Calculated properties

Task: estimate the PBEsol result for AuGaTe2 (I-42d).
Answer: lattice constant a 6.207 Å, lattice constant c 12.26 Å, density 7.343 g/cm³, mean distance to the nearest neighbour 2.664 Å, shortest distance from Ga to its first shell of neighbours 2.652 Å and longest distance from Ga to its first shell of neighbours 2.652 Å